Computed values

| Compound | System | Method | Remark | Result |
|---|---|---|---|---|
| gaseous tris(acetylacetonato)gallium (Ga(acac)3) | C atom (bonded to H and 2 C; one of 3 alike), isolated molecule | HSE06 ΔSCF on r²SCAN+rVV10 geometries | its lab check passed, but lacked some of these elements | core-level C 1s binding energy (from the vacuum level, calibrated to one measured line) 289.36 eV; core-level C 1s binding-energy shift (relative to C bonded to 4 H in gaseous CH4) -1.48 eV |
| CH3CCC(CH3)O(ads) → CH3CCCCH3(ads) + O(ads) on the Mo(110) surface | - | r²SCAN+rVV10//rev-vdW-DF2 | not checked against measurements | reaction energy (each species adsorbed separately) -1.50 eV |
| hydroxylated α-Al2O3(0001), with 15.3 bridging OH per nm² | band of the O-H stretch of OH bonded to two Al (the higher in wavenumber of 2 such; one mode per cell) at the reacting site before the step O-H* + SiH3(NSi2H6) → O-SiH3* + disilazane, 1.4 nm² cell | r²SCAN+rVV10 | not checked against measurements | infrared intensity (per cell, field normal to the surface) 13 km/mol |
| (101)-oriented alpha-cristobalite SiO2 with 4.9 Q3 Si-OH surface sites per nm² | band of the bend of CH bonded to two C and Hf (mixed with the Si-O stretch of OH bonded to Si; the 5th highest in wavenumber of 6 such; 2 modes per cell) at the reacting site after the step O-H* + HfCp(NMe2)3 → O-Hf(C5H5)(NMe2)2* + HNMe2, 1.6 nm² cell | rev-vdW-DF2 | such values missed their lab check in r2SCAN+rVV10; the product may have lower forms | harmonic wavenumber (intensity-weighted mean) 881 cm-1 |